Simulation summary

formula, space group, case, method, remark, γ_surf [J m-2]
HfZrGe₂ (010), Pmc2₁, film thickness 5.3 Å, r2SCAN+D3(BJ), -, 2.4
YScIrZn (110), F-43m, film thickness 9.5 Å, optB88-vdW, doubtful: it includes the strain energy of another functional's geometry, 1.4
VSnS₄ (110), Imma, film thickness 4.9 Å, DFT (LDA), doubtful: it includes the strain energy of another functional's geometry, 0.4
TlHBr₂ (100), I4/mcm, film thickness 7.3 Å, HISS, doubtful: it includes the strain energy of another functional's geometry, 0.0